Computed values

[DFT-PBEsol] cubic Cu3In in Pm-3m, on the lattice of Ag3In: D(E) averaged from about 0.2 eV below to about 0.2 eV above E_F = 0.360 states/eV per atom, mean Fermi speed = 10.16 10⁵ m/s, orientationally averaged unscreened plasma frequency = 7.913 eV, direction-averaged resistivity scaling figure of merit (ρ_0λ) = 8.777 10⁻¹⁶ Ω m²
[DFT-PBEsol] triclinic CaAuF5 in P-1, +1% biaxial strain in the (001) plane, other dimensions held: lowest optical phonon frequency at Γ (imaginary shown as negative) = 64.46 cm⁻¹, average electronic part of the relative permittivity = 2.296, mean long-wavelength refractive index = 1.515
[DFT-PBEsol] ZrSnO4 in C2/m: average volume per atom = 14 Å3/atom
[DFT (LDA)] cubic trilithium nitride in Pm-3m, +3% uniaxial strain along [001], other dimensions held: strain energy E_s = 4.493 meV per atom, uniaxial stress σ (positive in tension) = 3.213 GPa